| Crystal | Symmetry | System | expt. | Functional | Remark | Result |
|---|---|---|---|---|---|---|
| lanthanum bismuth oxide (La7BiO12) | P3m1 | - | - | r²SCAN+rVV10 | - | enthalpy of formation -3.4 eV/atom |
| gallium zirconium nitride (GaZr6N4) | Cmcm | neutral N vacancy | - | r²SCAN | - | vacancy-induced change in total magnetic moment 0.00 μ_B |
| hafnium indium boride (HfInB) | P-3m1 | - | - | r²SCAN+rVV10 | - | enthalpy of formation -0.6 eV/atom |
| Cd2Sb2O7 | Fd-3m | ion: Cu, by: interstitial, directions: 1 | - | a learned potential (on structures that it relaxed and DFT didn't) | - | MLIP migration barrier of interstitial Cu along the lowest-energy path 2.43 eV |
| nickel platinum telluride (Ni7Pt4Te) | Immm | - | - | r²SCAN | the magnetic order is undecided | site magnetic moment (max.) 1.00 μ_B; saturation magnetization 0.47 T; magnitude of the spin polarization at the Fermi level 66 %; E(lowest non-FM order) − E(FM) 0.0 meV per magnetic atom |
| gallium aluminum nitride (GaAl3N4) | Pm | - | - | HSE | - | enthalpy of formation -1.3 eV/atom |
| Li2MgSiTe2Se2 | Pc | - | - | r²SCAN | - | modulus of rigidity 13 GPa; Young's modulus of elasticity 34 GPa |
| rhodium zirconium telluride (RhZr4Te8) | P-3m1 | (0001) face, slab: large | - | r²SCAN | - | r²SCAN adsorption energy of F -0.38 eV |
| magnesium cadmium oxide (Mg4CdO5) | C2/m | - | - | HSE06 with spin-orbit coupling where it matters, over all directions | - | conduction-band effective mass 0.35 m_0 |
| nickel zinc antimonide (NiZnSb) | P4/nmm | - | - | r²SCAN | - | calculated bandgap energy 0.0 eV |
| scandium zirconium nitride (ScZr2N3) | Pnma | - | - | r²SCAN | - | ρ 6.31 g/cm3; energy above the lowest-energy combination of other phases 2 meV per atom; cohesion energy 7.01 eV/atom; electronic DOS g(E_F) 0.26 per eV per atom |
| barium zirconium technetium arsenide (BaZr4Tc3As) | P4/nmm | - | - | r²SCAN | - | ρ 6.72 g/cm3; energy above the lowest-energy combination of other phases 36 meV per atom; cohesion energy 5.76 eV/atom; electronic DOS g(E_F) 0.51 per eV per atom |
| IrPt3Si2 | Pmmm | (100) surface | - | r²SCAN | - | surface energy per unit area 2.0 J/m2 |
| Mn2SiO5 | Pnnm | - | - | r²SCAN | - | enthalpy of formation -2.4 eV/atom |
| rubidium zinc bromide (Rb2ZnBr4) | P21/m | - | - | r²SCANh | - | enthalpy of formation -1.7 eV/atom |
| ScHf3N4Te2 | P-3m1 | - | - | GGA-PBEsol | - | bulk modulus 130 GPa |
| tin vanadium bromide (SnV2Br6) | P2/m | - | - | r²SCAN | - | site magnetic moment (max.) 2.51 μ_B; saturation magnetization 0.00 T; E(lowest non-FM order) − E(FM) -95 meV per magnetic atom |
| calcium oxide (CaO2) | C2/c | - | CaO2 (tetragonal, I4/mmm): formation enthalpy -659 kJ/mol | r²SCAN | - | enthalpy of formation -2.2 eV/atom |
| (013) intermetallic VNiRh surface | Imm2 | - | - | r²SCAN | - | surface energy per unit area 2.4 J/m2 |
| calcium lanthanum yttrium oxide (CaLaYO4) | Pnma | - | - | r²SCAN | - | modulus of rigidity 63 GPa; Young's modulus of elasticity 161 GPa |
| rubidium lithium lanthanum hydride (Rb2LiLaH6) | Fm-3m | (111) face | - | r²SCAN | perhaps lowered by a distortion | surface energy per unit area 0.4 J/m2 |
| CaHfGe2Se6 | R3 | neutral Se vacancy | - | HSE06+D3 | - | vacancy-induced change in total magnetic moment 0.00 μ_B |
| titanium tantalum sulfide (TiTa3S6) | Cmcm | (010) face | - | r²SCAN+rVV10 | - | vacuum work function 4.1 eV |
| tantalum aluminum carbide (Ta5AlC6) | C2/m | - | - | r²SCAN | - | ρ 12.79 g/cm3; energy above the lowest-energy combination of other phases 45 meV per atom; cohesion energy 7.98 eV/atom; electronic DOS g(E_F) 0.24 per eV per atom |